PET-MAD-S 1.6 (machine-learned potential) run on Ta5NbN3 (R3), Ti substituting for Ta (site 3 of 3), 1 in 20 finished: substitution energy = -0.98 eV
DFT (PBEsol) run on Y8GaTe4S3 (R-3m), Se substituting for Te (site 1 of 2), 1 in 8 finished: substitution energy = -0.82 eV
BEEF-vdW run on cubic Mo2WNb (F-43m, no. 216), substitutional Ti on the W site (Ti_{W}), 1/8 substitution (remark: doubtful: it includes the strain energy of another functional's geometry) finished: substitution energy = -0.22 eV
MACE-MPA-0 (machine-learned potential) run on CrB-type ScSi (Cmcm), Ti substituting for Sc, 1 in 14 finished: substitution energy = 0.51 eV
hybrid DFT (HSE06) run on pyrite-type palladium pernitride, substitutional Cu on the Pd site (Cu_{Pd}), 1/16 substitution (remark: doubtful: it includes the strain energy of another functional's geometry) finished: substitution energy = 0.41 eV
LAK run on Cs2AgBiBr6 (I4/mmm), Te substituting for Br, 1 in 18 (remark: doubtful: it includes the strain energy of another functional's geometry) finished: substitution energy = 2.53 eV
DFT (r2SCAN) run on orthorhombic MnCuYTe3 (Cmcm, no. 63), substitutional Ga on the Mn site (Ga_{Mn}), 1/6 substitution (remark: doubtful: it includes the strain energy of another functional's geometry) finished: substitution energy = 0.67 eV
DFT (r2SCAN) run on tetragonal W7Ta (P4/mmm, no. 123), substitutional Nb on the Ta site (Nb_{Ta}), 1/4 substitution finished: substitution energy = 0.14 eV
PET-MAD-S 1.6 (machine-learned potential) run on Ca3Ag2Zn2P4 (P-3m1), La substituting for Ca (next to 3 Ag, 6 P and 3 Zn), 1 in 9 finished: substitution energy = -0.33 eV
DFT (PBEsol) run on tetragonal strontium hafnate (I4/mcm, no. 140), substitutional Ti on the Sr site (Ti_{Sr}), 1/8 substitution finished: substitution energy = 4.35 eV
DFT (r2SCAN) run on orthorhombic CuYS2 (P212121, no. 19), substitutional N on the S site (N_{S}) (site 1 of 2), 1/16 substitution finished: substitution energy = 2.44 eV
hybrid DFT (HSE06) run on Zn8S3Se4Te (P3m1), Ga substituting for Zn (site 2 of 8), 1 in 24 (remark: doubtful: it includes the strain energy of another functional's geometry) finished: substitution energy = 1.87 eV
DFT (r2SCAN) run on trigonal cesium tellurite (Cs2TeO3) (P3, no. 143), substitutional Bi on the Te site (Bi_{Te}), 1/6 substitution finished: substitution energy = 2.39 eV
hybrid DFT (HSE06) run on La2SiO5 (P21/c), Ba substituting for La (7-fold site), 1 in 8 finished: substitution energy = 4.73 eV
hybrid DFT (HSE06) run on tetragonal HfY2N3 (I4/mmm, no. 139), substitutional Ta on the Y site (Ta_{Y}), 1/10 substitution (remark: doubtful: it includes the strain energy of another functional's geometry) finished: substitution energy = 1.83 eV
r2SCAN+rVV10 run on hexagonal In5CuNi6 (P-6m2, no. 187), substitutional Zn on the In site (Zn_{In}) (site 2 of 4), 1/15 substitution finished: substitution energy = 0.17 eV
PET-OMat-S (machine-learned potential) run on hexagonal AlZn3Ca2 (P63/mmc, no. 194), substitutional Au on the Zn site (Au_{Zn}), 1/18 substitution finished: substitution energy = -1.00 eV
rVV10 run on rhombohedral tantalum(IV) sulfide (TaS2) (R-3m, no. 166), substitutional O on the S site (O_{S}) (site 1 of 2), 1/16 substitution finished: substitution energy = -1.81 eV
DFT (r2SCAN) run on clinopyroxene magnesium metagermanate, substitutional Ni on the Mg site (Ni_{Mg}) (site 1 of 2), 1/8 substitution finished: substitution energy = 3.90 eV
SCAN+rVV10 run on CsTlI4 (P21/c), Cl substituting for I (3-fold site), 1 in 16 finished: substitution energy = -0.43 eV
WC run on orthorhombic In4NAs3 (Amm2, no. 38), substitutional S on the As site (S_{As}) (site 1 of 2), 1/12 substitution (remark: doubtful: it includes the strain energy of another functional's geometry) finished: substitution energy = -1.25 eV
DFT (LDA) run on tetragonal Hf3Ge2 (P4/mbm, no. 127), substitutional Ir on the Ge site (Ir_{Ge}), 1/12 substitution (remark: doubtful: it includes the strain energy of another functional's geometry) finished: substitution energy = 0.63 eV
SevenNet-0 (machine-learned potential) run on RuIrCu2Al8 (P422), Co substituting for Cu (next to 8 Al and 2 Ru), 1 in 8 finished: substitution energy = -0.75 eV
DFT (r2SCAN) run on tetragonal AgRh2Ba4 (I-42d, no. 122), substitutional Cu on the Ag site (Cu_{Ag}), 1/4 substitution finished: substitution energy = 0.63 eV
DFT (PBEsol) run on chalcopyrite cadmium silicon arsenide, substitutional W on the Cd site (W_{Cd}), 1/8 substitution finished: substitution energy = 3.33 eV
DFT (PBEsol) run on tetragonal Al6NiRu5 (P4/mmm, no. 123), substitutional Fe on the Ru site (Fe_{Ru}) (site 3 of 3), 1/20 substitution finished: substitution energy = 0.67 eV
DFT (LDA) run on cubic AuPt3 (Pm-3m, no. 221), substitutional Cu on the Au site (Cu_{Au}), 1/8 substitution (remark: doubtful: it includes the strain energy of another functional's geometry) finished: substitution energy = -0.59 eV
DFT (PBEsol) run on MgPbSnS3 (P3m1), Al substituting for Sn (site 1 of 2), 1 in 8 finished: substitution energy = -0.38 eV
DFT (PBEsol) run on tetragonal Ru5TiSi4 (P4/mmm, no. 123), substitutional As on the Si site (As_{Si}) (site 2 of 2), 1/16 substitution finished: substitution energy = 1.51 eV
SCAN+rVV10 run on cubic palladium diselenide (PdSe2) (Pa-3, no. 205), substitutional Bi on the Pd site (Bi_{Pd}), 1/8 substitution (remark: doubtful: it includes the strain energy of another functional's geometry) finished: substitution energy = 1.15 eV
r2SCAN+SOC run on cubic Mo13Nb3 (Pm-3m, no. 221), substitutional Ti on the Mo site (Ti_{Mo}) (site 3 of 4), 1/26 substitution (remark: doubtful: it includes the strain energy of another functional's geometry) finished: substitution energy = -0.41 eV
hybrid DFT (HSE06) run on trigonal Bi2FeZr3Hf3 (P31m, no. 157), substitutional Sc on the Zr site (Sc_{Zr}), 1/9 substitution finished: substitution energy = -0.72 eV